First-principles data

PBEsol gives a (10-10) film of Mg6La2Ge3 (about 7 Å thick (on the ordered crystal's own axes), with Sn for the outermost Ge) a density of states within about 0.2 eV of the Fermi energy of 0.549 states/eV per atom.
HSE06 gives the ordered Ti$_{2}$Ga$_{0.5}$Al$_{0.5}$N(11$\bar{2}$0) surface (#187) (7.4 Å thick film) a work function φ of 3.17 eV.
PBEsol gives Cu substituting for Pd in BaPdAg2Ga4 (R-3m) (1 in 4) a density of states within about 0.4 eV of the Fermi energy of 0.403 states/eV per atom.
HSE06 gives a neutral Sn-on-Se antisite (next to 2 Hf and 1 Sn) in a sheet of HfSn2S3Se3 (27-atom cell) a calculated widest DOS gap near the Fermi level E$_{F}$ of 0.948 eV and a calculated HOMO-LUMO gap of 0.245 eV.
HSE06+D3(BJ) gives Hf2SnS5Se (P3m1) a calculated widest DOS gap near the Fermi level E$_{F}$ of 1.279 eV and a calculated HOMO-LUMO gap of 1.279 eV.
rVV10 gives a freestanding sheet of TaSnSe$_{4}$ (#12) (3L) a density of states within about 0.2 eV of the Fermi energy of 0.421 states/eV per atom.
rev-vdW-DF2 predicts that Ge substituting for Te in CuAlTe2 (I-42d) (1 in 16) (remark: doubtful: it includes the strain energy of another functional's geometry) has a substitutional energy of 1.75 eV.
vdW-DF-cx predicts that a $\mathrm{Sn_{In}}$ center in Ca$_{8}$PtIn$_{2}$ (#2) (1/6 substitution) has a density of states within about 0.4 eV of the Fermi energy of 0.694 states/eV per atom.